DFT results

K<sub>2</sub>CdPbO<sub>4</sub> (P2/m) by SevenNet-l3i5 (machine-learned potential) -> cell volume per atom 16.2 Å^3/atom
K<sub>3</sub>In<sub>2</sub>I<sub>5</sub> (C2/m) by PBEsol -> cell volume per atom 41.8 Å^3/atom
Cd<sub>5</sub>Al<sub>3</sub> (P4/mmm) by PET-OMat-S (machine-learned potential) -> cell volume per atom 20.9 Å^3/atom
MgCd3Te4 (P3m1) by HSE06 -> cell volume per atom 35.0 Å^3/atom
CsKNa2Te2 (P-3m1) by TM -> cell volume per atom 36.5 Å^3/atom
La<sub>4</sub>Pt<sub>4</sub>MgCd (C2/m) by HSE06 -> cell volume per atom 24.0 Å^3/atom
Na<sub>2</sub>InGaS<sub>4</sub> (I-4) by PET-OMAD-S (machine-learned potential) -> cell volume per atom 24.4 Å^3/atom
MgHgZn<sub>3</sub>Te<sub>5</sub> (R3m) by r²SCAN -> cell volume per atom 30.9 Å^3/atom
Cs<sub>3</sub>NbO<sub>2</sub>S<sub>2</sub> (Imm2) by PBEsol -> cell volume per atom 35.5 Å^3/atom
2H-WTe2 (P63/mmc), -1% uniaxial strain along [0001] by r2SCAN+rVV10 -> cell volume per atom 25.6 Å^3/atom
In<sub>3</sub>Ir<sub>2</sub>Ag (P4/mmm) by MS-PBEl -> cell volume per atom 17.8 Å^3/atom
Ga5Al2SbAs6 (R3m), +1% uniaxial strain along [11-20] by GFN1-xTB (tight binding) -> cell volume per atom 24.1 Å^3/atom